Compound & Space group & Case & Theory & Remark & Result \\
\hline
Mg$_2$OS & Pmmn & - & LDA & - & calculated widest gap near the Fermi level 3.123 eV; calculated gap between filled and empty levels 3.123 eV \\
TaNiP & Pnma & $\mathrm{V_{Ta}}$ (q = 0), supercell size: 24 atoms, reference: pure elements & MACE-MPA-0 (machine-learned potential) & - & formation energy 1.16 eV \\
Cs2SnBr4I2 & I4/mmm & - & GAM & doubtful: it includes the strain energy of another functional's geometry & formation energy -1.21 eV per atom \\
Pd$_2$B & Pnnm & (001) slab, 4.7 Å thin film & GGA-PBEsol & - & work function 4.89 eV \\
TaNi & P4/nmm & (001) slab, 17.3 Å thin film & r²SCAN+rVV10 & - & surface energy 3.81 J/m² \\
Cu$_3$Al & P3m1 & - & r²SCAN & - & density of states within about 0.4 eV of the Fermi level 0.294 states/eV per atom \\
La$_2$Cu$_2$O$_5$ & Pbam & - & vdW-DF3-opt1 & - & density of states within about 0.4 eV of the Fermi level 0.243 states/eV per atom \\
InScAl$_2$O$_6$ & Cm & - & GGA-PBEsol & - & electron effective mass 0.41 electron masses \\
MoCo$_2$Al & P4/mmm & $\mathrm{V_{Al}}$ (q = 0), supercell size: 32 atoms, reference: pure elements & GGA-PBEsol & - & formation energy 3.29 eV \\
MgAg$_3$Zn$_3$ & - & (0001)-oriented slab, thickness: approx. 9 Å, indexing: ordered cell, substitution: Hg for outermost Ag & HSE & - & density of states within about 0.2 eV of the Fermi level 0.274 states/eV per atom \\
VO & P4/nmm & (100) surface, 12.6 Å film & GGA-PBEsol & - & surface energy 0.92 J/m² \\
YRu2Zn2C & P4/mmm & In substituting for Zn, 25% In & LAK & - & density of states within about 0.4 eV of the Fermi level 0.375 states/eV per atom \\